Computed values

Within PET-OMAD-S (machine-learned potential), CdZnS2 (P4/mmm, No. 123) (with the lattice vectors of CdZnSe2) is found to have a bulk modulus of 45 GPa.
Within OFR2, ZrNiGe4 (P4/mmm, No. 123) is found to have a density of states within about 0.2 eV of the Fermi level of 0.438 states/eV per atom.
Sn5Cd2Se3Te4 (Imm2, No. 44) was studied in PET-OMAD-S (machine-learned potential), where its formation energy equals -0.34 eV/atom.
ScGe2 (C2/m, No. 12) was studied in LDA, where its density of states within about 0.2 eV of the Fermi level equals 0.335 states/eV per atom.
V7AlN2 (Fm-3m, No. 225) was studied in HSE06, where its longitudinal speed of sound in a polycrystal equals 7.641 km/s, its transverse speed of sound in a polycrystal equals 3.470 km/s and its elastic Debye temperature equals 512.5 K.
Within LDA, NaLaTa2O6 (Fm-3m, No. 225) is found to have a density of states within about 0.2 eV of the Fermi level of 0.290 states/eV per atom.
K2CuAuI6 (I4/mmm, No. 139) was studied in HSE06 (remark: doubtful: two programs disagree under PBEsol), where its calculated band gap equals 1.38 eV.
FeIrAs (P-62m) was studied in PBEsol+SOC, where its density of states within about 0.2 eV of the Fermi level equals 0.566 states/eV per atom, its largest spin moment on one atom equals 2.303 μB and its largest orbital moment on one atom, in size equals 0.017 μB.